First-principles data

rev-vdW-DF2 gives CH3CH2CH2* dissociation to CH3CH2CH* + H* at the (110) surface of molybdenum (remark: not checked against measurements) a reaction energy with each species adsorbed separately of -0.33 eV.

RPBE//rev-vdW-DF2 gives N2H4* + O* -> NH2NH* + OH* on Ru (0001) (remark: not checked against measurements) a reaction energy with each species adsorbed separately of 0.06 eV.